{"compound": "orthorhombic MnFeAl12", "space_group": "Amm2", "method": "r2SCAN meta-GGA", "nearest neighbours (Fe–Al) [Å]": 2.40, "nearest neighbours (Mn–Al) [Å]": 2.42}
{"compound": "monoclinic Na2PbNpO6", "space_group": "P21/c", "method": "r2SCAN meta-GGA", "nearest neighbours (Np–O) [Å]": 2.05, "nearest neighbours (Pb–O) [Å]": 2.16, "nearest neighbours (Na–O) [Å]": 2.36}
{"compound": "LiMnGe2O6", "space_group": "C2/c", "method": "r2SCAN+U", "nearest neighbours (Ge–O) [Å]": 1.72, "nearest neighbours (Mn–O) [Å]": 1.87, "nearest neighbours (Li–O) [Å]": 2.04}
{"compound": "tetragonal AgCu2TiS4", "space_group": "I-42m", "method": "r2SCAN meta-GGA", "nearest neighbours (Ti–S) [Å]": 2.28, "nearest neighbours (Cu–S) [Å]": 2.29, "nearest neighbours (Ag–S) [Å]": 2.51}
{"compound": "Cm3Re2O10", "space_group": "C2/m", "method": "r2SCAN meta-GGA", "nearest neighbours (Re–O) [Å]": 1.87, "nearest neighbours (Cm–O) [Å]": 2.33}
{"compound": "orthorhombic KLuMo2O8", "space_group": "Pbcn", "method": "r2SCAN meta-GGA", "nearest neighbours (Mo–O) [Å]": 1.72, "nearest neighbours (Lu–O) [Å]": 2.24, "nearest neighbours (K–O) [Å]": 2.71}
{"compound": "monoclinic La2Zn2Ga", "space_group": "C2/m", "method": "r2SCAN meta-GGA", "nearest neighbours (Zn–Ga) [Å]": 2.59, "nearest neighbours (Zn–Zn) [Å]": 2.60, "nearest neighbours (La–La) [Å]": 3.15, "nearest neighbours (La–Zn) [Å]": 3.18}
{"compound": "Nb2CrFe3", "space_group": "P63/mmc", "method": "r2SCAN meta-GGA", "nearest neighbours (Fe–Fe) [Å]": 2.39, "nearest neighbours (Cr–Fe) [Å]": 2.46, "nearest neighbours (Nb–Cr) [Å]": 2.84}
{"compound": "monoclinic Rb3La2PuSe6", "space_group": "C2/m", "method": "r2SCAN+rVV10", "nearest neighbours (Pu–Se) [Å]": 2.96, "nearest neighbours (La–Se) [Å]": 3.02, "nearest neighbours (Rb–Se) [Å]": 3.43}
{"compound": "La8Mg3Co2", "space_group": "C2/m", "method": "r2SCAN meta-GGA", "nearest neighbours (La–Co) [Å]": 2.33, "nearest neighbours (Mg–Mg) [Å]": 3.14}
{"compound": "trigonal YInSnBr6", "space_group": "P312", "method": "r2SCAN+rVV10", "nearest neighbours (Y–Br) [Å]": 2.80, "nearest neighbours (Sn–Br) [Å]": 2.96, "nearest neighbours (In–Br) [Å]": 3.24}
{"compound": "monoclinic C12H13NO2", "space_group": "P21", "method": "r2SCAN+rVV10", "nearest neighbours (C–H) [Å]": 1.08, "nearest neighbours (C–O) [Å]": 1.21, "nearest neighbours (C–C) [Å]": 1.39, "nearest neighbours (C–N) [Å]": 1.40}
{"compound": "Pd2Cu5Si", "space_group": "Pbam", "method": "r2SCAN meta-GGA", "nearest neighbours (Pd–Si) [Å]": 2.41, "nearest neighbours (Cu–Cu) [Å]": 2.54}
{"compound": "tetragonal Nb2CoPt", "space_group": "P4/mmm", "method": "r2SCAN meta-GGA", "nearest neighbours (Nb–Co) [Å]": 2.79, "nearest neighbours (Nb–Pt) [Å]": 2.79}
{"compound": "Sc13Ni6In", "space_group": "R-3m", "method": "r2SCAN meta-GGA", "nearest neighbours (Sc–Ni) [Å]": 2.54, "nearest neighbours (Sc–In) [Å]": 3.14}
{"compound": "AuHfN", "space_group": "I4/mmm", "method": "r2SCAN meta-GGA", "nearest neighbours (Hf–N) [Å]": 2.12, "nearest neighbours (Au–Au) [Å]": 2.73}
{"compound": "orthorhombic Zr2NbRu3", "space_group": "Cmmm", "method": "r2SCAN meta-GGA", "nearest neighbours (Nb–Ru) [Å]": 2.74, "nearest neighbours (Zr–Ru) [Å]": 2.77}
{"compound": "RhPd5Zn6", "space_group": "Cmmm", "method": "r2SCAN meta-GGA", "nearest neighbours (Rh–Zn) [Å]": 2.59, "nearest neighbours (Pd–Zn) [Å]": 2.61}
{"compound": "C15H10Br2ClHgN3O", "space_group": "P-1", "method": "r2SCAN+rVV10", "nearest neighbours (N–H) [Å]": 1.02, "nearest neighbours (C–H) [Å]": 1.08, "nearest neighbours (C–O) [Å]": 1.23, "nearest neighbours (C–N) [Å]": 1.32, "nearest neighbours (C–C) [Å]": 1.37, "nearest neighbours (C–Cl) [Å]": 1.74}
{"compound": "Ba3SiO", "space_group": "Pnma", "method": "r2SCAN+rVV10", "nearest neighbours (Ba–O) [Å]": 2.72, "nearest neighbours (Ba–Si) [Å]": 3.30}
{"compound": "monoclinic CoPd6Pt", "space_group": "C2/m", "method": "r2SCAN meta-GGA", "nearest neighbours (Pd–Pd) [Å]": 2.69, "nearest neighbours (Co–Pd) [Å]": 2.71, "nearest neighbours (Pd–Pt) [Å]": 2.76}
{"compound": "SrAc2H4S2", "space_group": "I4/mmm", "method": "r2SCAN meta-GGA", "nearest neighbours (Sr–H) [Å]": 2.52, "nearest neighbours (Ac–H) [Å]": 2.64, "nearest neighbours (Ac–S) [Å]": 3.05}
{"compound": "rhombohedral MgInGaO4", "space_group": "R3m", "method": "r2SCAN meta-GGA", "nearest neighbours (Ga–O) [Å]": 1.92, "nearest neighbours (Mg–O) [Å]": 1.98, "nearest neighbours (In–O) [Å]": 2.19}
{"compound": "HfRuZn4", "space_group": "F-43m", "method": "r2SCAN meta-GGA", "nearest neighbours (Zn–Zn) [Å]": 2.46, "nearest neighbours (Ru–Zn) [Å]": 2.89, "nearest neighbours (Hf–Zn) [Å]": 2.90}